A-lanthana, La vacancy, μ_tot(q = -1) = 0 μB, μ_tot(q = -2) = 1 μB, q = -2 in a metastable atomic configuration
functional: HSE06
remark: one charge is never the lowest (negative U)
(−1/−2) defect level above the top of the valence band: 2.13 eV
(−1/−2) defect level below the bottom of the conduction band: 3.11 eV

β-silicon nitride, Sc substitutional on Si, total magnetization (μB): 1 for q = 0, 0 for q = -1
functional: HSE06
(0/−1) defect level above the top of the valence band: 0.58 eV
(0/−1) defect level below the bottom of the conduction band: 5.18 eV

zirconium dioxide in Pca2_1, orthorhombic, Mn interstitial defect
functional: HSE06
remark: a lower state may be missing; less sure for a partly filled d or f shell; the host's gap may be too narrow; this method missed its lab check
(−1/−2) defect level above the top of the valence band: 5.08 eV
(−1/−2) defect level below the bottom of the conduction band: 0.44 eV

zinc-blende GaAs in F-43m, vacancy of As, net spin 1 μB at charge 0 and 0 μB at charge -1
functional: HISS
remark: one charge is never the lowest (negative U); this method missed its lab check
(0/−1) defect level above the top of the valence band: 0.97 eV
(0/−1) defect level below the bottom of the conduction band: 0.74 eV

monoclinic HfO2 in P21/c, Cu on Hf's site, net spin 1 μB at charge 0 and 2 μB at charge -1, in a metastable form at charge 0
functional: r²SCAN
remark: the same atoms are lower as another defect; may be a broken-symmetry spin state; the spin is unsure; this method missed its lab check
(0/−1) defect level above the top of the valence band: 0.07 eV
(0/−1) defect level below the bottom of the conduction band: 4.51 eV

tetragonal PTO in P4mm, tetragonal, C substitutional on O, 2c site, 2-fold coordinated by titanium, average site–Ti distance 1.97 Å
functional: DD-RSH-CAM
(+4/−2) defect level above the top of the valence band: 2.16 eV
(+4/−2) defect level below the bottom of the conduction band: 1.72 eV

In_Sn in free-standing monolayer 1T-SnSe2
functional: HSE06
remark: such values missed their lab check
(+1/−1) defect level above the top of the valence band: 0.64 eV
(+1/−1) defect level below the bottom of the conduction band: 0.88 eV
vacuum-aligned ε(+1/-1): -5.94 eV

HfZrO4 in Pc, Mn on Hf's site, net spin 4 μB at charge -1 and 5 μB at charge -2
functional: DD-r2SCAN
(−1/−2) defect level above the top of the valence band: 2.98 eV
(−1/−2) defect level below the bottom of the conduction band: 3.36 eV